{"formula": "first intermediate in the aqueous cleavage of the Si-Si bond of Si(OSiH3)(SiH3)2-SiH3 (a cluster model of silicon under its native oxide) by HF2⁻", "case": "3 further explicit waters, etchant at 1 mol/L, associative path; at this point: adduct", "xc": "B3LYP-D4/C-PCM", "Si(central)–Si(leaving) bond length [Å]": 2.351, "silicon–fluorine distance in the new bond [Å]": 1.935, "angle θ between the newly formed bond and the bond to the leaving group (LG) [degrees]": 86}
{"formula": "AbbA-BccB-CaaC-AccA-stacked 4-layer GaS", "case": "anion positions in capital letters, lowest atomic plane first", "xc": "HSE06 on r²SCAN+rVV10 geometries", "remark": "not checked against measurements", "zone-center VBM energy with the top-side vacuum level set to zero [eV]": -6.279, "proportion of the valence-band-edge state localised in layer 1 from the bottom [%]": 13, "proportion of the valence-band-edge state localised in layer 2 from the bottom [%]": 37, "proportion of the valence-band-edge state localised in layer 3 from the bottom [%]": 37, "proportion of the valence-band-edge state localised in layer 4 from the bottom [%]": 13, "CB edge position (M point) vs. top vacuum level [eV]": -3.731}
{"formula": "diamond (carbon)", "case": "Ge(C)-Va(C) associate, charge -1, spin 1/2, about C2h symmetry, nucleus: C with 3 C at 1.51 to 1.54 Å and 1 Ge at 2.00 Å, 2.74 Å from the atom with the most spin, mean of 2 alike", "xc": "r²SCAN on HSE06 geometries", "remark": "in a test radical the isotropic part was over 25% off the all-electron value", "isotropic ¹³C hyperfine coupling constant [MHz]": -13.8, "axial component b of the carbon-13 hyperfine tensor (A∥ = a + 2b) [MHz]": -1.27}
{"formula": "a shorted capacitor of polar (Pca21) Hf0.5Zr0.5O2 (001) on Ti-ended TiN(111) and under Ta(110)", "case": "8 cation planes thick, ordered alloy, rock-salt TiN and bcc Ta strained to fit the film, abrupt single-domain model, polarization counted from cubic fluorite, polarized away from the top interface", "xc": "TASK on r²SCAN+rVV10 geometries", "remark": "not checked against measurements; the film became distorted at an interface", "out-of-plane E-field in the film (negative if depolarizing) [MV/cm]": -4.2}